Simulation summary

MACE-MPA-0 (machine-learned potential) run on VMn7CN (P4/mmm, #123) finished: elastic constant C44 = 71.80 GPa, highest zone-centre vibration of the computed cell = 634.9 cm⁻¹, energy of mixing from VMn7N2 and VMn7C2 in the P4/mmm structure = 18.19 meV/atom